Simulation summary

compound  space group  case  functional  isotropic part of the surface stress tensor (positive for tension) [N/m]
(101) Hf4NiP surface  P4/mcc  terminated by 2 Hf over NiP  r²SCAN  2.4
TiNiSi-type LaPtSn  Pnma  (001) surface, ending in La over PtSn  r²SCAN  2.3
(101) NbRh surface  P4/mmm  terminated by NbRh over NbRh  r²SCAN  2.0
(101) PrNi2Ge2 surface  I4/mmm  terminated by half a layer of Pr over Ni  r²SCAN  0.8
(111) ScCoC2 surface  P4/nmm  terminated by C over ScC  r²SCAN  2.3
(101) La2Al3Ge4 surface  Cmce  terminated by La over Ge  r²SCAN  0.9
(100) Ho2ReB6 surface  Pbam  terminated by B over half a layer of B and Ho  r²SCAN  1.3
(110) Co2CrGa Heusler alloy surface  -  terminated by Co2CrGa over Co2CrGa  r²SCAN  0.7
Ti3AlC2  P63/mmc  (10-10) surface, ending in half a plane of TiAl over TiC  r²SCAN  0.4
Cu2HgSnSe2S2  C2  (001) surface, ending in half a plane of Hg over Se  r²SCAN  0.1
(100) Ca4Rh3H12 surface  Im-3m  terminated by half a layer of Ca4H2 over H  r²SCAN  0.7
(101) YNiSi surface  Pnma  terminated by Y over YNiSi  r²SCAN  1.5
(001) Y2AgSe surface  Cmcm  terminated by Y2AgSe over Y2AgSe  r²SCAN  1.2
(10-10) YbZnIn surface  P63/mmc  terminated by ZnIn over 2 Yb  r²SCAN  1.6
Sc5MgCo4  P4/mmm  (101) surface, ending in Co over Sc and Co  r²SCAN  0.9
(10-10) InTi4N3 surface  P63/mmc  terminated by In (out of InTi2N2) over 2 Ti (out of Ti4N2), 2 N (out of InTi2N2), InTi2 (out of InTi2N2), Ti2N2 (out of Ti4N2), Ti2N2 (out of InTi2N2) and InTi2N2  r²SCAN  3.9
(111) Nb3Te surface  Pm-3n  terminated by half a layer of Te over 3 Nb  r²SCAN  1.8
(010) Ba3Zn4Ge4 surface  Immm  terminated by Ba3Zn4Ge4 over Ba3Zn4Ge4  r²SCAN  0.3
(110) Gd2Cu2In surface  P4/mbm  terminated by half a layer of In over Gd  r²SCAN  0.7
(110) Ag2Sn3Se4 surface  C2/m  terminated by Sn over AgSe  r²SCAN+rVV10  -0.2
(010) NpPt surface  Cmcm  terminated by Np over Pt  r²SCAN  1.7
(010) MgSn5Te6 surface  C2/m  terminated by Sn2Te2 over MgSnTe2  r²SCAN+rVV10  0.5
(100) NaAu2 surface  Fd-3m  terminated by half a layer of Au over Na  r²SCAN  0.6
(001) HgC4N3H5Cl2 surface  P21/m  terminated by H over C and 2 H  r²SCAN+rVV10  -0.1